DFT results

Formula & Case & Method & Remark & Result \\
\hline
NH$_{2}$/NH-terminated amorphous Si$_{3}$N$_{4}$ (4.3 NH$_{2}$/nm², 4.3 NH/nm²) & reaction Hacac → acac* + H* (by O-H scission, opening one of the surface's Si-N bonds; Hacac = acetylacetone (enol)), 1.16 nm² cell, gas at 10 Pa & transition-state theory on r2SCAN+rVV10 & this method missed its lab check on sticking probabilities; its edge-sharing tetrahedra may be unusually reactive; one patch of a glass that a learned potential made; the product can fall back, so it assumes a further step that takes 1 s; the slab has a lower form; with estimated vibrations & log10 of the net rate per site in s⁻¹, ignoring competing reactions (150 °C) -6.5; log10 of the net rate per site in s⁻¹, ignoring competing reactions (250 °C) -8.1; log10 of the net rate per site in s⁻¹, ignoring competing reactions (350 °C) -9.2; log10 of the net rate per site in s⁻¹, ignoring competing reactions (450 °C) -9.9 \\
Cu2O(100) with 5.6 bridging OH per nm² (a model of copper's native oxide) & reaction O-[C3H9Si]* + Ru(EtCp)2 → O-Ru(EtCp)* + [C3H9Si]EtCp (Ru(EtCp)2 = bis(ethylcyclopentadienyl)ruthenium) at a full inhibitor layer of (dimethylamino)trimethylsilane (bound by SiMe3(NMe2) + H* → SiC3H9* + C2H7N; 2.8 per nm²), 1.43 nm² cell, gas at 10 Pa & transition-state theory on rev-vdW-DF2//r2SCAN+rVV10 & not checked against measurements; from a constrained structure, not a true saddle; the final products' energy is unknown; with estimated vibrations & log10 of the net rate per site in s⁻¹, ignoring competing reactions (150 °C) -61.4; log10 of the net rate per site in s⁻¹, ignoring competing reactions (250 °C) -49.7; log10 of the net rate per site in s⁻¹, ignoring competing reactions (350 °C) -41.8 \\
bare TiN(100) & reaction [C5HF6O2]* + Ru(tmm)(CO)3 → [C5HF6O2]Ru(tmm)(CO)2* + CO (Ru(tmm)(CO)3 = tricarbonyl(trimethylenemethane)ruthenium) at a full inhibitor layer of hexafluoroacetylacetone (enol) (bound by Hhfac → C5HO2F6* + ½ H2; 2.8 per nm²), 1.78 nm² cell, gas at 10 Pa & transition-state theory on optB88-vdW//r2SCAN+rVV10 & not checked against measurements; from a constrained structure, not a true saddle; its electronic state is in doubt; the final products' energy is unknown; with estimated vibrations & log10 of the net rate per site in s⁻¹, ignoring competing reactions (150 °C) -65.7; log10 of the net rate per site in s⁻¹, ignoring competing reactions (250 °C) -53.6; log10 of the net rate per site in s⁻¹, ignoring competing reactions (350 °C) -45.3 \\
bare W(110) & reaction Ru(tmm)(CO)3 → C7H5O3Ru* + H* (by C-H scission; Ru(tmm)(CO)3 = tricarbonyl(trimethylenemethane)ruthenium) at a full inhibitor layer of butanal (bound by butanal → C4H7O* + ½ H2; 4.0 per nm²), 1.48 nm² cell, gas at 10 Pa & transition-state theory on optB88-vdW//r2SCAN+rVV10 & not checked against measurements; an unconfirmed saddle; assumes that the H is carried off; the inhibitors move aside, over an unknown barrier; with estimated vibrations & log10 of the net rate per site in s⁻¹, ignoring competing reactions (150 °C) -23.2; log10 of the net rate per site in s⁻¹, ignoring competing reactions (250 °C) -19.4; log10 of the net rate per site in s⁻¹, ignoring competing reactions (350 °C) -16.8 \\
pristine Cu(111) & reaction HfCp(NMe2)3 → C11H22HfN3* + H* (by C-H scission; HfCp(NMe2)3 = (cyclopentadienyl)tris(dimethylamido)hafnium) at a full inhibitor layer of benzenethiol (bound by PhSH → C6H5S* + ½ H2; 5.4 per nm²), less one molecule per cell,, 1.48 nm² cell, gas at 10 Pa & transition-state theory on optB88-vdW//r2SCAN+rVV10 & not checked against measurements; a higher saddle may lie on the way; a product has no bond to the surface, and might desorb; a surface atom is drawn up, over an unknown barrier; an unconfirmed saddle; with estimated vibrations & log10 of the net rate per site in s⁻¹, ignoring competing reactions (150 °C) -24.2; log10 of the net rate per site in s⁻¹, ignoring competing reactions (250 °C) -20.1; log10 of the net rate per site in s⁻¹, ignoring competing reactions (350 °C) -17.3 \\
Si$_{0.5}$Ge$_{0.5}$(100)-(2×1):H (1 H per dimer atom) & reaction Si-H* + SiH3Me → Si-SiH2Me* + H2 (SiH3Me = methylsilane), 1.22 nm² cell, gas at 10 Pa & transition-state theory on HSE06-D3(BJ)//r2SCAN+rVV10 & r2SCAN+rVV10 missed its lab check on sticking probabilities; one random arrangement of the alloy; other bonds change too; with estimated vibrations & log10 of the net rate per site in s⁻¹, ignoring competing reactions (150 °C) -20.7; log10 of the net rate per site in s⁻¹, ignoring competing reactions (250 °C) -16.5; log10 of the net rate per site in s⁻¹, ignoring competing reactions (350 °C) -13.7; log10 of the net rate per site in s⁻¹, ignoring competing reactions (450 °C) -11.6 \\
pristine Ru(0001) & reaction [C5H6O2]H* + TiCl4 → [C5H6O2]TiCl3* + HCl at a full inhibitor layer of acetylacetone (enol) (bound by Hacac → C5H7O2* + ½ H2; 2.5 per nm²), 1.57 nm² cell, gas at 10 Pa & transition-state theory on r2SCAN+rVV10 & not checked against measurements; from a constrained structure, not a true saddle; the top may be a constrained point on the way into the layer; with estimated vibrations & log10 of the net rate per site in s⁻¹, ignoring competing reactions (150 °C) 2.3; log10 of the net rate per site in s⁻¹, ignoring competing reactions (250 °C) 2.3; log10 of the net rate per site in s⁻¹, ignoring competing reactions (350 °C) 2.2 \\
m-ZrO$_{2}$($\bar{1}$11) hydroxylated with 4.5 bridging OH nm⁻² & reaction O-[C3H9Si]* + MoO2Cl2 → O-MoO2Cl* + [C3H9Si]Cl at a full inhibitor layer of (dimethylamino)trimethylsilane (bound by SiMe3(NMe2) + H* → SiC3H9* + C2H7N; 3.0 per nm²), 1.33 nm² cell, gas at 10 Pa & transition-state theory on r2SCAN+rVV10 & not checked against measurements; from a constrained structure, not a true saddle; the top may be a constrained point on the way into the layer; with estimated vibrations & log10 of the net rate per site in s⁻¹, ignoring competing reactions (250 °C) -8.3; log10 of the net rate per site in s⁻¹, ignoring competing reactions (400 °C) -6.8; log10 of the net rate per site in s⁻¹, ignoring competing reactions (550 °C) -5.8 \\
amorphous SiO$_{2}$ surface with an OH density of 4.1 nm⁻² & reaction [C5H13O2Si]* + Mo(PhEt)2 → [C5H13O2Si]Mo(PhEt)* + PhEt (Mo(PhEt)2 = bis(ethylbenzene)molybdenum) at a full inhibitor layer of trimethoxy(propyl)silane (bound by Si(nPr)(OMe)3 + H* → SiC5H13O2* + CH4O; 2.8 per nm²), less one molecule per cell,, 1.45 nm² cell, gas at 10 Pa & transition-state theory on optB88-vdW//r2SCAN+rVV10 & not checked against measurements; from a constrained structure, not a true saddle; one patch of a glass that a learned potential made; the constraint may raise the top; the slab has a lower form; with estimated vibrations & log10 of the net rate per site in s⁻¹, ignoring competing reactions (150 °C) -21.5; log10 of the net rate per site in s⁻¹, ignoring competing reactions (250 °C) -17.7; log10 of the net rate per site in s⁻¹, ignoring competing reactions (350 °C) -15.2 \\
amorphous Al$_{2}$O$_{3}$ surface with an OH density of 7.2 nm⁻² & reaction O-H* + Hf(NO3)4 → O-Hf(NO3)3* + HNO3, 1.11 nm² cell, gas at 10 Pa & transition-state theory on HSE06-D3(BJ)//r2SCAN+rVV10 & r2SCAN+rVV10 missed its lab check on sticking probabilities; includes a surface proton's move; one patch of a glass that a learned potential made; other bonds change too; the slab has a lower form & log10 of the net rate per site in s⁻¹, ignoring competing reactions (150 °C) 0.3; log10 of the net rate per site in s⁻¹, ignoring competing reactions (250 °C) 2.7; log10 of the net rate per site in s⁻¹, ignoring competing reactions (350 °C) 3.9; log10 of the net rate per site in s⁻¹, ignoring competing reactions (450 °C) 3.9 \\
amorphous TiO2 with 4.1 OH per nm² & reaction O-H* + MoO2Cl2 → O-MoO2Cl* + HCl at a full inhibitor layer of butanethiol (bound by BuSH + OH* → C4H9S* + H2O; 2.7 per nm²), less one molecule per cell,, 1.46 nm² cell, gas at 10 Pa & transition-state theory on HSE06-D3(BJ)//r2SCAN+rVV10 & not checked against measurements; one patch of a glass that a learned potential made; with estimated vibrations & log10 of the net rate per site in s⁻¹, ignoring competing reactions (250 °C) 3.0; log10 of the net rate per site in s⁻¹, ignoring competing reactions (400 °C) 2.7; log10 of the net rate per site in s⁻¹, ignoring competing reactions (550 °C) 2.1 \\
amorphous WO3 with 4.1 OH per nm² (a model of tungsten's native oxide) & reaction Mo(NtBu)2(NMe2)2 → Mo(NtBu)2(NMe2)* + NMe2* (Mo(NtBu)2(NMe2)2 = bis(tert-butylimido)bis(dimethylamido)molybdenum), 1.46 nm² cell, gas at 10 Pa & transition-state theory on r2SCAN+rVV10 & this method missed its lab check on sticking probabilities; a lower path may exist; one patch of a glass that a learned potential made; the product can fall back, so it assumes a further step that takes 1 s; with estimated vibrations & log10 of the net rate per site in s⁻¹, ignoring competing reactions (150 °C) -2.4; log10 of the net rate per site in s⁻¹, ignoring competing reactions (250 °C) -5.4; log10 of the net rate per site in s⁻¹, ignoring competing reactions (350 °C) -7.4; log10 of the net rate per site in s⁻¹, ignoring competing reactions (450 °C) -8.8 \\
pristine Co(0001) & reaction Hf(NMe2)4 → Hf(NMe2)3* + NMe2* (Hf(NMe2)4 = tetrakis(dimethylamido)hafnium) at a full inhibitor layer of acetylacetone (enol) (bound by Hacac → C5H7O2* + ½ H2; 2.7 per nm²), 1.47 nm² cell, gas at 10 Pa & transition-state theory on r2SCAN+rVV10 & not checked against measurements; a structure isn't fully relaxed; from a constrained structure, not a true saddle; the final products' energy is unknown; with estimated vibrations & log10 of the net rate per site in s⁻¹, ignoring competing reactions (150 °C) -41.5; log10 of the net rate per site in s⁻¹, ignoring competing reactions (250 °C) -34.6; log10 of the net rate per site in s⁻¹, ignoring competing reactions (350 °C) -29.9 \\
amorphous Ta$_{2}$O$_{5}$ surface with an OH density of 4.7 nm⁻² & reaction O-H* + Ru(EtCp)(dmpd) → O-Ru(dmpd)* + EtCpH (Ru(EtCp)(dmpd) = (2,4-dimethylpentadienyl)(ethylcyclopentadienyl)ruthenium), 1.27 nm² cell, gas at 10 Pa & transition-state theory on optB88-vdW//r2SCAN+rVV10 & r2SCAN+rVV10 missed its lab check on sticking probabilities; one patch of a glass that a learned potential made; the product can fall back, so it assumes a further step that takes 1 s; the saddle may be that of another motion; the slab has a lower form; with estimated vibrations & log10 of the net rate per site in s⁻¹, ignoring competing reactions (150 °C) -4.9; log10 of the net rate per site in s⁻¹, ignoring competing reactions (250 °C) -4.3; log10 of the net rate per site in s⁻¹, ignoring competing reactions (350 °C) -5.7; log10 of the net rate per site in s⁻¹, ignoring competing reactions (450 °C) -6.7 \\
native oxide of molybdenum, modeled as amorphous MoO$_{3}$ with 4.1 OH per nm² & reaction C4H9S* → C4H8 + SH* at a full inhibitor layer of butanethiol (bound by BuSH + OH* → C4H9S* + H2O; 4.1 per nm²), 1.46 nm² cell & transition-state theory on HSE06-D3(BJ)//r2SCAN+rVV10 & r2SCAN+rVV10 missed its lab check on layers' densities and losses; its electronic state is in doubt; may be too low, as electrons probably enter the slab's coarsely sampled conduction band; one patch of a glass that a learned potential made; the loss may only thin the layer & log10 of the net rate per site in s⁻¹, ignoring competing reactions (150 °C) -10.4; log10 of the net rate per site in s⁻¹, ignoring competing reactions (250 °C) -5.8; log10 of the net rate per site in s⁻¹, ignoring competing reactions (350 °C) -2.7; log10 of the net rate per site in s⁻¹, ignoring competing reactions (450 °C) -0.4 \\
pristine Mo(110) & reaction Mo(PhEt)2 → C16H19Mo* + H* (by C-H scission; Mo(PhEt)2 = bis(ethylbenzene)molybdenum) at a full inhibitor layer of 3-hexyne (bound by hexyne → C6H9* + ½ H2; 3.3 per nm²), less one molecule per cell,, 1.54 nm² cell, gas at 10 Pa & transition-state theory on rev-vdW-DF2//r2SCAN+rVV10 & not checked against measurements; a structure isn't fully relaxed; assumes that the H is carried off; with estimated vibrations & log10 of the net rate per site in s⁻¹, ignoring competing reactions (150 °C) -0.2; log10 of the net rate per site in s⁻¹, ignoring competing reactions (250 °C) -0.6; log10 of the net rate per site in s⁻¹, ignoring competing reactions (350 °C) -0.8 \\